1. AlZnPS [#160]: HSE06 calculated band gap 3.0 eV